A (010)-oriented surface of Mo4TaTi in Cmmm (14.3 Å thick) was studied in EV93, where its near-Fermi-level density of states (DOS, window half-width ≈ 0.2 eV) equals 1.199 states/eV per atom.
Hf replacing Zr (Hf_Zr) (site 2 of 3) in Zr5N2 in P-1 (sublattice concentration 1/20) was studied in MACE-MPA-0 (machine-learned potential), where its substitution energy equals -0.1 eV.
Within r2SCAN meta-GGA, a neutral Te vacancy (site 1 of 2) in RhPd3Te6 in R3 (30-atom cell, from the pure elements) (remark: doubtful: it includes the strain energy of another functional's geometry) is found to have an E_f of 1.0 eV.
Within PET-OMat-S (machine-learned potential), AlZn3Ba4 in Pmm2 is found to have a formation energy per atom of -0.2 eV/atom.
Within r2SCAN meta-GGA, a neutral O vacancy (site 1 of 2) in monoclinic BaCO3 in P21/m (40-atom cell, from the pure elements) is found to have an E_f of 4.9 eV.
Within r2SCAN meta-GGA, the (0001) surface of Sc4IrNi2 in R-3m (21.5 Å film) is found to have an E_vac − E_F of 2.7 eV.
AlZnCa4 in P4/mmm was studied in OFR2 (remark: doubtful: it includes the strain energy of another functional's geometry), where its formation energy per atom equals -0.2 eV/atom.
CoRhF6 in R-3 was studied in r2SCAN meta-GGA, where its formation energy per atom equals -2.0 eV/atom.
P replacing Si (P_Si) in a sheet of SiC (carborundum) (with 6.25% phosphorus) was studied in WC, where its conduction band minimum below the vacuum level equals 2.9 eV.
Within DFT (PBEsol), the (110) surface of Hf5Fe4Pd in P4/mmm (8.7 Å film) is found to have a γ_surf of 2.2 J m-2.
A neutral Cu vacancy (site 3 of 3) in AgCu2 in C2/m (36-atom cell) was studied in r2SCAN meta-GGA, where its near-Fermi-level density of states (DOS, window half-width ≈ 0.4 eV) equals 0.296 states/eV per atom.
Within vdW-DF, a neutral missing Ir atom (v_Ir) (next to 6 Al and 5 Cu) in Al3Cu3Ir2 in P3m1 (32-site supercell) is found to have a near-Fermi-level density of states (DOS, window half-width ≈ 0.4 eV) of 0.358 states/eV per atom.